DFT results

Compound, Symmetry, Method, ΔEf [eV per atom]
CaTi2O4, Cmcm, r2SCAN, -3.2